Calculated properties

Formula	System	Method	Remark	Result
gas-phase reaction Si(CH3)3(N(CH3)2) + SiH3OH → Si(CH3)3(OSiH3) + HN(CH3)2	second reactant: a molecular model of a lone silanol, in its smallest model; surface modeled: silica	PW6B95-D3(BJ)//ωB97X-D3(BJ)	not checked against measurements	reaction enthalpy at 298 K -70.6 kJ/mol
clean TiN(100)	reaction [CHO2]* + MoCl5 → Cl* + [CHO2]MoCl4* at a full inhibitor layer of HCOOH (bound by HCOOH → CHO2* + ½ H2; 5.6 per nm²), 1.78 nm² cell	optB88-vdW//r²SCAN+rVV10	not checked against measurements; from a constrained structure, not a true saddle	transition-state energy (relative to the separated reactants) -0.25 eV
interstitial C at the (131) twin boundary in C54 TiSi2	one solute atom per 0.73 nm², with a the shortest axis and c the longest	RPBE	not checked against measurements	Rice-Wang change in the work of separation per solute atom (negative if embrittling) (solute at its most stable site on either fracture surface) -0.11 eV
low quartz (silica)	Nb substituting for Si	G0W0@r²SCAN + r²SCAN relaxation energies	less sure for a partly filled d or f shell; a charge may not be stable; the host's gap may be too narrow; not converged with the cell's size; not checked against measurements	transition level above valence band (0/-1) 7.83 eV; transition level above valence band (-1/-2) 7.91 eV
the coincidence interface of Ru(0001) with bcc Ta(110)	matched at 6:5 surface cells, rotated by 19.5°, Ta strained by 0.2% and -1.8%	r2SCAN	an idealized interface	shortest Ru-Ta distance across the interface 2.49 Å
a-In-Ga-O (cation ratio In:Ga = 3:1)	O atom (bonded to 4 In; 2.51 Å from the defect) at interstitial H (charge +1; as a hydroxyl; nearest metals In at 2.6 Å, In at 2.7 Å, In at 2.8 Å, In at 2.9 Å and In at 3.0 Å)	HSE06 on r²SCAN geometries	such values missed their lab check; a learned potential made the glass; includes a lasting rearrangement of the glass	quadrupole coupling C_Q of ¹⁷O 2.52 MHz
gaseous ZrCpCl2	name: dichloro(cyclopentadienyl)zirconium	ωB97M-V//ωB97X-D3(BJ)	not checked against measurements; spin-contaminated	vertical electron affinity 0.70 eV
gaseous TaMeCl4⁻	doublet, anion of: tetrachloro(methyl)tantalum	ωB97X-D3(BJ)	-	largest Cl-Ta-Cl angle 179 degrees
wurtzite AlN with Ga on 4.17% of the cation sites and La on 4.17% of the cation sites	stress-free, one quasi-random Al44Ga2La2N48 cell	LDA	not checked against measurements	lattice constant a 3.126 Å; lattice constant c 5.007 Å
bare Ru(0001)	reaction Ru(C6H6)(chd) → C12H13Ru* + H* (by C-H scission; Ru(C6H6)(chd) = (benzene)(1,3-cyclohexadiene)ruthenium) at a full inhibitor layer of butanethiol (bound by BuSH → C4H9S* + ½ H2; 5.7 per nm²), less one molecule per cell,, 1.57 nm² cell	optB88-vdW//r²SCAN+rVV10	not checked against measurements	reaction energy (from the separated reactants to the adsorbed products) 0.14 eV
amorphous In-Ga-Zn oxide (In:Ga:Zn = 5:1:6)	O atom (bonded to 1 In, 1 Ga and 2 Zn at 1.83 to 2.34 Å), defect-free, quenched sample 2	LAK on r²SCAN geometries	such values missed their lab check; a learned potential made the glass	quadrupole coupling C_Q of ¹⁷O -1.78 MHz
pseudomorphic Ni/Rh(110)	2 monolayers	r²SCAN+rVV10	the slab's magnetism may be an artefact	work function 4.23 eV; shortest distance from the first layer to substrate Rh 2.61 Å; Bader charge per atom of the first layer 0.07 e; magnitude of the top layer's Hirshfeld spin moment per atom 0.98 μB; top layer's d-band centre relative to the Fermi level -1.60 eV
polar dissociation of an isolated SnFI molecule to SnF⁺ and I⁻ by electron impact	-	r²SCAN-D4//ωB97X-D3(BJ)	not checked against measurements	thermochemical threshold energy at 0 K 7.19 eV
aqueous [Mn(NH3)5(H2O)]²⁺	octahedral, sextet	ωB97M-V/SMD//B3LYP-D4 with no outer waters	-	HOMO energy -8.390 eV; LUMO energy (may be a diffuse state) 0.570 eV; continuum solvation energy -776.2 kJ/mol; dipole moment (about the center of mass) 1.90 D
NH2/NH-terminated amorphous Si3N4 (4.3 NH2/nm², 4.3 NH/nm²)	MoCl5 adsorbed on a full inhibitor layer of pinacolborane (bound by HBpin + H* → BC6H12O2* + H2; 1.7 per nm²), less one molecule per cell,, 1.16 nm² cell	HSE06-D3(BJ)//r²SCAN+rVV10	not checked against measurements; one patch of a glass that a learned potential made; the slab has a lower form	molecular adsorption energy (negative if bound) -1.67 eV
In-doped wurtzite AlN with In on 8.33% of cation sites	(0001) film at -3% biaxial strain, one quasi-random Al44In4N48 cell, uniform polarization reversal through the layered hexagonal structure	HSE06 on r²SCAN+rVV10 geometries	not checked against measurements	switching barrier 722.6 meV per formula unit
B/P co-doped amorphous silica (3 B and 2 P per 14 Si, Si28B6P4O75 supercell)	reaction B-O + NH3 → B-NH2 + H-O of one molecule with one B-O bond, at the bond with the lowest transition state found	PBE0-D3(BJ) on r²SCAN+rVV10 geometries	barely checked against measurements; the glass is a bond-switching model; probably about 0.2 eV too low, to judge by coupled cluster on molecules	activation barrier (from the molecule's lowest state beside the bond) 1.01 eV
appearance of I⁺ from gaseous WO2I2 under electron impact (co-products: WO2I + 2 e⁻)	-	CCSD(T)//ωB97X-D3(BJ)	not checked against measurements; some of this molecule's thresholds have a large triples correction; includes a large, rough spin-orbit shift	thermochemical threshold energy at 0 K 13.45 eV
gas-phase dissociative ionization e⁻ + SnMe2Et → SnMeEt⁺ + CH3 + 2 e⁻	-	B2GP-PLYP-D3(BJ)//ωB97X-D3(BJ)	not checked against measurements	thermochemical threshold energy at 0 K 9.08 eV
a-In-Ga-O (cation ratio In:Ga = 1:1)	H atom (neighbours Ga at 1.69 Å (which has 4 O), In at 2.05 Å (5 O); nearest O at 2.56 and 2.75 Å) at an O vacancy holding one H (charge +1; as H on metal; the missing O was bonded to 3 In and 1 Ga; nearest metals Ga at 1.8 Å, In at 2.3 Å, In at 2.4 Å, Ga at 3.2 Å and In at 3.3 Å)	HSE06 on r²SCAN geometries	such values missed their lab check, which had only other elements; a learned potential made the glass	quadrupole coupling C_Q of ²H 0.060 MHz; field-gradient asymmetry η 0.23
Al(CH3)3Br(ads) → Al(CH3)2Br(ads) + CH3(ads) on Mo(321)	-	harmonic transition-state theory on r²SCAN+rVV10//rev-vdW-DF2	the same calculation in rev-vdW-DF2 missed its lab check on barriers; the saddle is mainly another motion than the bond's breaking	log10 of the forward rate constant in s⁻¹ (200 °C) 10.5; log10 of the forward rate constant in s⁻¹ (300 °C) 10.9; log10 of the forward rate constant in s⁻¹ (400 °C) 11.1; log10 of the backward rate constant in s⁻¹ (300 °C, per site at unit coverages) -3.5
a-GaZnO_x (Ga:Zn = 1:1)	-	DD-PBE0	a learned potential made the glass	electronic dielectric constant 3.27
initially clean monoclinic HfO2(-111) with 5.3 HCl per nm² adsorbed	1.31 nm² cell	r²SCAN+rVV10	a rebuilt layer, which a real surface needn't reach; from a provisional projection	mean Cl-Hf ICOHP (added Cl bonded to 2 Hf) -3.22 eV; mean Cl-Hf bond order ICOBI (added Cl bonded to 2 Hf) 0.48
single F-for-O substitution in an amorphous oxide with cation composition In:Ga:Zn = 2:1:1	at an O site originally bonded to Ga at 1.86 Å, Ga at 1.90 Å, In at 2.05 Å	DD-PBE0	a learned potential made the glass; not checked against measurements; one site in one model	reaction energy of filling the O vacancy (negative if favourable) (from ½F2, charge 0 when empty and +1 when filled, Fermi level at the conduction band minimum) -3.95 eV; reaction energy of filling the O vacancy (negative if favourable) (from ½F2, charge +2 when empty and +1 when filled, Fermi level at the conduction band minimum) -4.66 eV